Calculations on rock-salt KCl [Fm-3m] with r2SCAN meta-GGA yield an electron effective mass m* of 0.44 m0. In the lab, it shows an electron mass of 0.922 m_e (polaron mass, low temperature, cyclotron resonance).
Calculations on triclinic Si₃GeN₄SeO [P1] (+1.5% biaxial strain in the (100) plane, other dimensions held) with PBE+D3(BJ) yield an electron effective mass m* of 0.45 m0.
With r2SCAN meta-GGA, we obtain for monoclinic Y₃GaN₄ [Pm] an electron effective mass m* of 0.34 m0.
Calculations on orthorhombic TlAgTe [Pnma] with DFT-LDA yield an electron effective mass m* of 0.15 m0.
Calculations on tetragonal SnZrPb₂O₆ [P4/mmm] with DFT (PBE) yield an electron effective mass m* of 0.30 m0.
Calculations on monoclinic Al₂Ga₂SiO₈ [Cm] (-0.75% biaxial strain in the (001) plane) with DFT (PBEsol) yield an electron effective mass m* of 0.37 m0.
Calculations on cubic ReTlBa₂O₆ [Fm3̄m] with vdW-DF-C09 yield an electron effective mass m* of 1.29 m0.
With PBE+D3(BJ), we obtain for alpha-GaPO4 [P3121] an electron effective mass m* of 0.52 m0.
With PBE+D3(BJ), we obtain for Mg2Zn2STe3 [Pm] (+0.8% biaxial strain in the (001) plane) an electron effective mass m* of 0.12 m0.
Calculations on LaFeO3 [R3m] with r2SCAN meta-GGA (remark: doubtful) yield an electron effective mass m* of 4.81 m0.
Calculations on La2S2Te [I4/mmm] (at 2 GPa) with DFT (PBEsol) (remark: doubtful) yield an electron effective mass m* of 0.39 m0.
With r2SCAN meta-GGA, we obtain for In2GaAlO6 [P-6m2] (-0.75% biaxial strain in the (0001) plane) an electron effective mass m* of 0.27 m0.
Calculations on orthorhombic PbSnSTe [Pmn2₁] with rev-vdW-DF2 yield an electron effective mass m* of 0.22 m0.
Calculations on orthorhombic GeO [Cmc2₁] with rev-vdW-DF2 yield an electron effective mass m* of 0.38 m0.
With PBE+D3(BJ), we obtain for monoclinic PtZrS₄ [P2/m] (-3% biaxial strain in the (100) plane, other dimensions held) (remark: doubtful) an electron effective mass m* of 0.62 m0.
Calculations on Mg2CdZn2O5 [R3m] (+2% uniaxial strain along [11-20], other dimensions held) with DFT (PBE) yield an electron effective mass m* of 0.21 m0.
With DFT (PBE), we obtain for monoclinic AlSc₃B₂N₆ [Cm] (at 5 GPa) an electron effective mass m* of 1.90 m0.
Calculations on tetragonal TlAlCdTe₄ [I4̄] (on the lattice of CdAlInTe4) with LAK yield an electron effective mass m* of 0.36 m0.
With DFT (PBE), we obtain for rhombohedral Sc₂Cd₃O₆ [R3m] an electron effective mass m* of 0.28 m0.
With DFT-LDA, we obtain for Al3PAs2 [Imm2] (-2% uniaxial strain along [010]) an electron effective mass m* of 0.34 m0.
Calculations on monoclinic Ga₅P₂As₂Sb [Cm] (-3% biaxial strain in the (001) plane) with DFT (PBEsol) yield an electron effective mass m* of 0.15 m0.
Calculations on chalcopyrite InAgS₂ (-1% biaxial strain in the (110) plane) with DFT (PBEsol) (remark: doubtful: the gap is so narrow that the bands may be inverted) yield an electron effective mass m* of 0.06 m0.
With DFT (PBEsol), we obtain for tetragonal perovskite VPbO₃ (+0.75% biaxial strain in the (001) plane) (remark: doubtful: the gap is so narrow that the bands may be inverted) an electron effective mass m* of 3.46 m0.
With DFT (PBE), we obtain for Li2ZnTiH8 [P-1] (-1.5% uniaxial strain along [001]) (remark: doubtful) an electron effective mass m* of 1.49 m0.
With DFT (PBEsol), we obtain for monoclinic ordered Na₀.₂₅Li₁.₇₅O [Cm] an electron effective mass m* of 0.65 m0.
Calculations on monoclinic ordered WSe₀.₂₅S₁.₇₅ [Cm] (-3% biaxial strain in the (100) plane) with r2SCAN+rVV10 (remark: doubtful) yield an electron effective mass m* of 0.45 m0.
With GFN1-xTB (tight binding), we obtain for trigonal WSSe [P3̄m1] (+2% uniaxial strain along [11-20]) (remark: doubtful) an electron effective mass m* of 0.78 m0.
With DFT-LDA, we obtain for 27R-SiC an electron effective mass m* of 0.38 m0. In experiments on SiC (phase not stated), the electron mass is 0.6 m_e (mean value).
With AM05, we obtain for dolomite-type CaB₂SnO₆ (at 12 GPa) an electron effective mass m* of 0.79 m0.
With GLLB-SC, we obtain for a sheet of AlCuTe₂ (+6% uniaxial strain in its plane, at right angles to a shortest lattice vector) an electron effective mass m* of 0.21 m0.
Calculations on NaBiS2 [R-3m] with DFT (PBEsol) yield an electron effective mass m* of 0.23 m0.
With GFN1-xTB (tight binding), we obtain for TiO2 [P3221] an electron effective mass m* of 2.01 m0. As measured, TiO2 (anatase, I41/amd) has an electron mass of 1 m_e (smallest effective mass, slightly oxygen-deficient).